{"formula": "gas-phase reaction WOF4(NH3) → WOF4 + NH3", "xc": "ωB97M(2)//PBE0-D3(BJ)", "remark": "this method missed its lab check", "bond dissociation enthalpy at 298 K [kJ/mol]": 107.1}
{"formula": "gas-phase reaction Hf(OMe)3(OEt) → Hf(OMe)3 + OEt", "xc": "PBE0-D3(BJ)", "remark": "not checked against measurements", "bond dissociation enthalpy at 298 K [kJ/mol]": 462.6, "reaction entropy at 298 K and 1 bar [J/(mol K)]": 208}
{"formula": "gas-phase reaction SbH2(NiPr2) → SbH2 + NiPr2", "xc": "ωB97M(2)//PBE0-D3(BJ)", "remark": "not checked against measurements", "bond dissociation enthalpy at 298 K [kJ/mol]": 203.0}
{"formula": "gas-phase reaction GeCl(NH2)3 → Ge(NH2)3 + Cl", "xc": "ωB97M-V//PBE0-D3(BJ)", "bond dissociation enthalpy at 298 K [kJ/mol]": 414.9, "Gibbs energy of reaction at 298 K and 1 bar [kJ/mol]": 376, "Gibbs energy of reaction at 500 K and 1 bar [kJ/mol]": 348, "Gibbs energy of reaction at 700 K and 1 bar [kJ/mol]": 320}
{"formula": "gas-phase reaction TiF4(PH3) → TiF4 + PH3", "xc": "CCSD(T)//PBE0-D3(BJ)", "remark": "not checked against measurements", "bond dissociation enthalpy at 298 K [kJ/mol]": 20.9}
{"formula": "gas-phase reaction TiF(OMe)3 → TiF(OMe)2 + OMe", "xc": "CCSD(T)//PBE0-D3(BJ)", "remark": "not checked against measurements", "bond dissociation enthalpy at 298 K [kJ/mol]": 403.7}
{"formula": "gas-phase reaction Ga(acnac) → Ga + acnac", "case": "acnac: 4-methylamino-3-penten-2-onato", "xc": "ωB97M(2)//PBE0-D3(BJ)", "remark": "not checked against measurements", "bond dissociation enthalpy at 298 K [kJ/mol]": 405.5}
{"formula": "gas-phase reaction HfCl4(NHMe2) → HfCl4 + HNMe2", "xc": "CCSD(T)//PBE0-D3(BJ)", "remark": "not checked against measurements", "bond dissociation enthalpy at 298 K [kJ/mol]": 112.1}
{"formula": "gas-phase reaction ReCl4 → ReCl3 + Cl", "xc": "ωB97M(2)//PBE0-D3(BJ)", "remark": "a ground state's spin is unsure", "bond dissociation enthalpy at 298 K [kJ/mol]": 315.7}
{"formula": "gas-phase reaction SiH3(NEt2) → SiH3 + NEt2", "xc": "r2SCAN-D4//PBE0-D3(BJ)", "remark": "not checked against measurements", "bond dissociation enthalpy at 298 K [kJ/mol]": 331.2}
{"formula": "gas-phase reaction CH2Br2 → CHBr2 + H", "xc": "ωB97M(2)//PBE0-D3(BJ)", "bond dissociation enthalpy at 298 K [kJ/mol]": 408.4}
{"formula": "the gas-phase reaction BiMe2Et → BiMe2 + Et", "xc": "r2SCAN-D4//PBE0-D3(BJ)", "remark": "not checked against measurements", "bond dissociation enthalpy at 298 K [kJ/mol]": 178.0}